Calculated properties

At the r²SCAN+D3(BJ)+SOC level, a two-dimensional crystal of platinum sulfide PtS$_{2}$ (two layers, turned 180°, S over a deeper S) (remark: doubtful) shows a valence band maximum below the vacuum level of 6.04 eV.
At the r²SCAN+D3(BJ) level, a sheet of SnS2 (two layers, parallel, S over S) shows a valence band maximum below the vacuum level of 7.05 eV.